Calculated properties

Within DFT-r2SCAN, CrB-type NbB [Cmcm] is found to have an average DOS within approximately ±0.2 eV of the Fermi level of 0.227 states/eV per atom, an average electron speed at the Fermi level of 6.101 10⁵ m/s, a Drude plasma energy ħω_p averaged over directions of 4.931 eV and a (ρλ)_avg over directions of 14.11 10⁻¹⁶ Ω m².
Within DFT-PBEsol, MgZnSe2 [Cm] is found to have a bulk modulus B of 55 GPa.
GeSi3 [P-4m2] (ε_biax = -0.8% in the (001) plane) was studied in DFT-r2SCAN, where its mean atomic volume equals 20.5 A^3/atom.
Within PET-OMAD-S (machine-learned potential), L12 YPd3 [Pm-3m] is found to have a bulk modulus B of 137 GPa.